Q: What does PBEsol give for Sr substituting for V in VPt3 in Pm-3m (1 in 8) (remark: doubtful)?
A: The net μ_spin per cell is 7.218 μB.

Q: What does TASK give for substitutional tungsten on the silicon site (site 4 of 8) in 24R-SiC in R3m (W doping level: 4.17%)?
A: The net μ_spin per cell is 2.002 μB and the maximum site-projected spin moment is 1.485 μB.